crystal & space group & theory & result \\
\hline
Pd₄Ti₃ & R3̄ & r²SCAN & imaginary dielectric function ε_2 (interband only) at 3 eV 16; imaginary dielectric function ε_2 (interband only) at 5 eV 10 \\
AlSnZr₂ & P2₁/m & r²SCAN & imaginary dielectric function ε_2 (interband only) at 3 eV 13; imaginary dielectric function ε_2 (interband only) at 5 eV 11 \\
Ba₂Rh₃Sn & R3̄m & r²SCAN & imaginary dielectric function ε_2 (interband only) at 0.5 eV 30; imaginary dielectric function ε_2 (interband only) at 0.75 eV 27; imaginary dielectric function ε_2 (interband only) at 1 eV 22; imaginary dielectric function ε_2 (interband only) at 1.25 eV 29; imaginary dielectric function ε_2 (interband only) at 1.5 eV 31; imaginary dielectric function ε_2 (interband only) at 2 eV 18 \\
Ca7Pd2Au2 & Imm2 & r²SCAN & imaginary dielectric function ε_2 (interband only) at 0.5 eV 62; imaginary dielectric function ε_2 (interband only) at 0.75 eV 42; imaginary dielectric function ε_2 (interband only) at 1 eV 33; imaginary dielectric function ε_2 (interband only) at 1.25 eV 28; imaginary dielectric function ε_2 (interband only) at 1.5 eV 23; imaginary dielectric function ε_2 (interband only) at 2 eV 8.3 \\
Ba₂Bi₄Sn & I4/mmm & r2SCAN+rVV10 & imaginary dielectric function ε_2 (interband only) at 3 eV 6.1; imaginary dielectric function ε_2 (interband only) at 5 eV 4.6 \\
AgGaMg₃ & C2/m & r²SCAN & imaginary dielectric function ε_2 (interband only) at 3 eV 6.7; imaginary dielectric function ε_2 (interband only) at 5 eV 1.5 \\
Ag₂BaIn₂La₂ & R3̄m & r²SCAN & imaginary dielectric function ε_2 (interband only) at 0.5 eV 36; imaginary dielectric function ε_2 (interband only) at 0.75 eV 25; imaginary dielectric function ε_2 (interband only) at 1 eV 22; imaginary dielectric function ε_2 (interband only) at 1.25 eV 20; imaginary dielectric function ε_2 (interband only) at 1.5 eV 24; imaginary dielectric function ε_2 (interband only) at 2 eV 18 \\
CaMoNiP₂ & I4̄m2 & r²SCAN & imaginary dielectric function ε_2 (interband only) at 3 eV 8.0; imaginary dielectric function ε_2 (interband only) at 5 eV 8.9 \\